compound, space group, functional, computed lowest direct energy gap at the G0W0 level including spin–orbit interaction [eV], computed difference between the direct and fundamental band gaps (G0W0+SOC) [eV]
tetragonal Ag2 Al1 B1 Se4, "I-4, tetragonal", G₀W₀@r2SCAN (with r2SCAN's spin-orbit coupling added), 2.60, 0.00
cubic Be1 Cd3 Te4, "P-43m, cubic", G₀W₀@r2SCAN (with r2SCAN's spin-orbit coupling added), 2.12, 0.00
tetragonal Ge1 Hg2 Se4, "I-4, tetragonal", G₀W₀@r2SCAN (with r2SCAN's spin-orbit coupling added), 1.23, 0.00
normal spinel magnesium gallate, -, G₀W₀@r2SCAN (with r2SCAN's spin-orbit coupling added), 6.00, 0.00